Crystal, Symmetry, System, Functional, Mean outward shift of the defect site's first shell of neighbours [Å], Largest shift of a host atom [Å]
SrCa₃Hg₂Sn₂, P4̄m2, "neutral Ca antisite on the Hg site, cell size N_atoms = 32", PBE, 0.031, 0.189